Calculated properties

Zn-Nb codoped zincblende GaN with 4.17% and 2.08% of the cations replaced, respectively (fully relaxed, single Ga45Zn2NbN48 SQS) was studied in r²SCAN+rVV10 (remark: the same calculation in HSE06 missed its lab check), where its calculated E_gap (counting any defect levels) equals 1.53 eV.